Computed values

When the reaction Si-O + H2 → Si-H + H-O of one molecule with one Si-O bond in densified SiO2 glass (at one 1.65 Å bond picked for a low transition state, with the attacked Si bonded to 4 O, and the leaving O to 2 Si at an angle of 124° to the bond) is calculated with r2SCAN+rVV10 (remark: not checked against measurements; the glass is a bond-switching model), the pre-reactive complex energy relative to the separated reactants (free molecule and empty glass) is 0.33 eV.
We ran DFT-r2SCAN on the C vacancy (V_C) near the Al2O3/4H-SiC(0001) interface (4.0 Å into the 4H-SiC from interface 1, the Si face, (0001), of 4H-SiC against Al2O3, at a site bonded to 4 Si) (remark: one site in one model; shallow levels aren't counted) and found that its stable charge state at the VBM of 4H-SiC is 2 e and its lowest-formation-energy charge state at the 4H-SiC conduction band minimum is -2 e.
We ran r2SCAN with a full core hole on an O atom (of a hydroxyl; neighbours Ga at 1.88 Å (which has 5 O), Zn at 2.02 Å (4 O); H at 0.994 Å; 0.99 Å from the defect) at interstitial H (charge +1; as a hydroxyl; nearest metals Zn at 2.2 Å, Ga at 2.3 Å, Zn at 2.4 Å, Zn at 2.6 Å and Ga at 2.6 Å) in amorphous GaZnO_x (Ga/Zn = 1/1) (1 eV broadening, energy scale calibrated to ZnO's measured peak) (remark: such values missed their lab check; a learned potential made the glass) and found that its O K-edge XANES onset energy at σ = 0.25 Mb is 533.83 eV, its E_centroid (O K-edge XAS, 528–548 eV) is 539.43 eV and its energy of the sole O K-edge XANES peak is 538.7 eV.
We ran r2SCAN+rVV10 on a Cl atom (in Cl2HHfO; bonded to Hf; accepting an H bond from O; one of 2 alike) of the adsorbed product of the step O-HfCl3* + H2O → O-HfCl2(OH)* + HCl (earlier: HfCl4 binds at O-H and loses Cl as HCl) on amorphous InGaZnO4 bearing 6.9 OH groups per square nanometer (coverage 0.86 per nm²) (remark: one small patch, and a learned potential made the glass; the surface is metastable, as it has a lower form; the product may have lower forms) and found that its bond length d(Cl-Hf) is 2.49 Å, its d(H···A) of the H-bond accepted from O is 2.38 Å and its z − z(top heavy atom of the adsorbate-free surface) is 0.6 Å.
When diffusion of the pair of substitutional Mn and a vacancy on Ni sites along the Σ5 (310)[001] symmetric tilt grain boundary in CsCl-type NiAl is calculated with RPBE (remark: not checked against measurements; a lower path may exist), the E_m along [001] is 1.59 eV, the E_m along [1-30] is 3.44 eV, the lowest activation energy for migration along the boundary minus that in the bulk is -0.81 eV and the migration barrier in the easiest direction minus the bulk's, plus the segregation energy is -1.58 eV.
We ran DFT-PBEsol on a kink in the close-packed type-B ledge, whose riser is a triangular microfacet, on the (111) surface of aluminium (space group Fm-3m) (unreconstructed, from the vicinal (9 11 5) surface with kinks 7.1 Å apart and terraces 8.2 Å wide, for the Al atom with 6 neighbours within 3.41 Å) and found that its atomic shift from the bulk-truncated position perpendicular to the vicinal plane (positive toward the vacuum) is -0.10 Å and its mean signed deviation of bond lengths from their bulk values is -2.6 %.
We ran DFT-r2SCAN on an additional palladium atom in the amorphous W64B20N16 matrix (relaxed from the largest voids, mean over sites) (remark: a learned potential made the glass) and found that its net atomic charge of Pd from Bader analysis, saddle point of the easiest hop is -0.46 e, its Bader volume of Pd at the saddle point of the lowest-barrier hop is 15.6 Å³, its magnetic moment on Pd at the transition state for the lowest-energy-barrier hop is 0 μB and its d_NN(Pd) at the saddle point of the lowest-barrier hop is 2.11 Å.
When a ferroelectric o-phase (Pca21) ZrO2 (001) layer between two grounded Mo (110) contacts (8 cation planes thick, bcc Mo strained to fit the film, abrupt single-domain model, polarization counted from cubic fluorite, with 1/2 O added and 1/2 H added for each outermost cation at its top interface, at the top electrode) is calculated with PBEsol with a finer k-mesh on r2SCAN+rVV10 geometries (remark: the same calculation in r2SCAN+rVV10 missed its lab check; includes any change in the interface's bonding), the change in electron Schottky barrier height on polarization reversal (P away from minus toward the electrode) is -0.09 eV.
When an isolated Ru adatom at the B step of Ru(0001) (triangular microfacet) whose edge row has Ta in every third site is calculated with transition-state theory on RPBE with PBEsol's prefactor (remark: the same calculation in r2SCAN+rVV10 missed its lab check on barriers; the added element's arrangement is assumed), the hopping rate per path along the step edge, at its foot, at 25 °C is 9.6 s⁻¹, the hopping rate per path along the step edge, at its foot, at 100 °C is 1800 s⁻¹, the hopping rate per path along the step edge, at its foot, at 250 °C is 690000 s⁻¹ and the hopping rate per path along the step edge, at its foot, at 400 °C is 1.9e+07 s⁻¹.
We ran DFT-r2SCAN on Co on the Ru site at the coincidence interface between RuAl(110) and Si-terminated 3C-SiC(111) (most stable site, one solute atom per 1.64 nm², matched at 13:20 surface cells, rotated by 16.1°, SiC strained by 0.8% and -1.3%) (remark: an idealized interface, with no sites tried inside the SiC) and found that its Co solute Voronoi volume is 13.9 Å³.
When magnesium aluminium oxide (space group Fd-3m) (spinel structure, in shear on (111) along [11-2], other stresses relaxed) is calculated with DFT-PBEsol (remark: the same calculation in r2SCAN missed its lab check; in r2SCAN an instability sets in before the peak), the ideal shear strength τ_max (first peak of true stress vs. strain) is 23.0 GPa.
We ran a mean-field microkinetic model on optB88-vdW//rev-vdW-DF2 (worse than guessing on published processes) on thermal ALD Mo2N from MoCl5 + N2H4 (in that order) on Mo/N-terminated β-Mo2N(001) (doses: 10 Pa for 2 s then 100 Pa for 10 s, with 5 s purges) (remark: this model missed its lab check; the model lacks some of a nitride's states, so a lack of growth may be false; saturation is unsure, as dense layers rebuild the surface; no growth of Mo2N; that may be false, as this functional puts deposition too far uphill) and found that its net Mo GPC at 300 °C is 0.00 atoms/nm², its net N GPC at 300 °C is 0.00 atoms/nm², its net Mo GPC at 400 °C is 0.00 atoms/nm² and its net N GPC at 400 °C is 0.00 atoms/nm².
We ran DFT-HSE06 on a Si vacancy near the interface of a ZrO2/SiO2 stack on Si(001) (1.7 Å into the Si from interface 1, the upper (001) face of Si against SiO2, at a site bonded to 4 Si, Fermi level at the VBM of Si, against Si) (remark: one site in one model; a nearby site is lower; a lower state of another sort isn't counted; the defect moves or rebonds away from this site; includes a wider rearrangement of the stack; not checked against measurements) and found that its E_form(q = +1) is 3.14 eV.
We ran r2SCAN-D4//rev-vdW-DF2 on solid Pd(C11H5F6N2)(acac) (C11H5F6N2 has SMILES FC(F)(F)c1cc(C(F)(F)F)c(-c2ccccn2)[n-]1) (molecular crystal, space group P-1, 2 formula units per primitive cell) (remark: the same calculation in rev-vdW-DF2 missed its lab check on differences between like compounds) and found that its magnitude of the static lattice energy (vibrations neglected) is 148.0 kJ/mol, its ΔH_sub(298 K) is 143.1 kJ/mol and its D4 dispersion contribution to the static sublimation energy is 85.3 kJ/mol.
When an ordered monolayer of the alcohol C8H18O (R-OH → RO* + ½ H2, R = octyl) on adsorbate-free Au(111) surface (5.49 molecules per nm², 2 per cell) is calculated with r2SCAN+rVV10 on rev-vdW-DF2 geometries (remark: this kind of calculation missed its lab check; such changes were mostly too negative; without the herringbone reconstruction), the change in work function after coating (Δφ) is -0.58 eV.
We ran RPBE on the P–Si complex (P_Ge–Si_Ge) in diamond-cubic germanium (space group Fd-3m) (at the measured lattice, charge +1, C3v symmetry, local vibrational mode: the highest of 3, shared by the defect's Si and P) and found that its ω_harm (64-site cell, 1 k-point) is 395 1/cm.